Task: estimate the PBEsol result for a neutral Co-on-Se antisite (Co_Se) in Ti6CoSe2 [P31m] (simulation box of 27 atoms).
Answer: density of states within about 0.4 eV of the Fermi level 0.984 states/eV per atom

Task: estimate the HSE06 result for the (010) face of Y6NiBr10 [P-1] (8.1 Å slab).
Answer: surface energy 0.08 J/m²

Q: What does LDA give for Ga2BN3 [Imm2]?
A: The volume is 9.3 Å³ per atom.

Q: What does PET-OMat-S (machine-learned potential) give for NaLaTl2I6 [R3]?
A: The shear modulus (Hill average) is 3.92 GPa, the Young's modulus (Hill average) is 10.55 GPa, the elastic constant C11 is 17.22 GPa, the elastic constant C12 is 10.21 GPa, the elastic constant C13 is 8.64 GPa and the elastic constant C33 is 13.39 GPa.